Calculated properties

formula	space group	method	result
LaRhCuGa2	P4/nmm	r2SCAN	reflectance at 450 nm 54 %; reflectance at 550 nm 56 %; reflectance at 633 nm 61 %; reflectance at 650 nm 62 %
AsPO4	Pnma	r2SCAN+rVV10 shifted to the HSE06 gap	RI at 589 nm (along a) 1.81; n (E ∥ b, λ = 589 nm) 1.85; RI at 589 nm (along c) 1.80
K2PbUSe4	P2/m	r2SCAN+rVV10 shifted to the HSE06 gap	calculated offset of the absorption onset above the band gap 0.41 eV; direct-transition absorption onset at α = 10 × 10⁴ cm⁻¹ 2.87 eV; direct optical absorption coefficient α at λ = 589 nm 0.00 per μm; photovoltaic efficiency limit of a 0.5 μm film from direct optical transitions 10.7 %
CuNi3O4	Cmmm	r2SCAN+U	average Bader volume of Cu 8.6 Å³; average Bader volume of Ni 8.4 Å³; average Bader volume of O 10.1 Å³
KCdP3O9	P-6c2	r2SCAN shifted to the HSE06 gap	refractive index n (λ → ∞) 1.56; ion-clamped dielectric constant 2.42; index of refraction at 589 nm 1.57; birefringence Δn at long wavelengths 0.022; Δn at 589 nm 0.023; ν_d 77
Al5C3N	P63mc	GW (G0W0@r2SCAN)	calculated smallest direct band-gap energy E_g,dir 2.78 eV; spectral weight of the quasiparticle peak at the VBM 0.78; quasiparticle residue at the bottom of the conduction band 0.81
SrNi2Si2	Fddd	r2SCAN	wavelength at the reflectance minimum 550 nm; R at the reflectance dip 36 %
Ti5Co6Pd	Cmmm	r2SCAN	Fermi-level density of states 0.52 per eV per atom
Laves phase RbBi2	-	r2SCAN+rVV10	G-modulus 10.8 GPa; Young's modulus 29.4 GPa; Poisson ratio 0.35; crystallographic density D_x 7.67 g cm⁻³; modulus of hydrostatic compression 33.7 GPa; A^U 0.00
C7H11NO7	P21	r2SCAN+rVV10 shifted to the HSE06 gap	refractive index n (λ → ∞) 1.64; ion-clamped dielectric constant 2.68; index of refraction at 589 nm 1.66; birefringence Δn at long wavelengths 0.283; Δn at 589 nm 0.313; ν_d 37
CrSnRuO6	P42nm	r2SCAN+U	ruthenium 4d occupation number per atom 5.5; Ru 4d-band center vs. VBM (occupied states) -4.42 eV; oxygen 2p occupation number per atom 4.9; O 2p-band center vs. VBM (occupied states) -3.68 eV
Suzuki-type Na6CdCl8	-	r2SCAN + spin-orbit coupling	valence-band spin splitting Δ_v 0.00 meV; coefficient α of the SOC-induced valence-band spin splitting 0.00 eV Å; conduction-band spin splitting Δ_c 0.00 meV; spin-splitting parameter α of the conduction band 0.00 eV Å
PtAuF6	C2/c	HSE06	magnitude of the largest Au magnetic moment within atomic spheres 0.62 Bohr magnetons
ordered YPt2Ga0.5Al1.5	P-4m2	r2SCAN	absorptive part of the interband relative permittivity at 3 eV 8.8; absorptive part of the interband relative permittivity at 5 eV 7.6
La7Ga3	P63mc	r2SCAN	d(log moment)/d(log volume) 1.68; modulus of hydrostatic compression 31.1 GPa
Na2Sn3Te6	C2/m	r2SCAN+rVV10	electric field gradient (EFG) V_zz at sodium nuclei -0.31 ×10²¹ V/m²; EFG asymmetry parameter η at the Na site 0.03; magnitude of the Na quadrupole coupling constant 0.777 MHz; frequency of the uppermost Na NQR line 0.388 MHz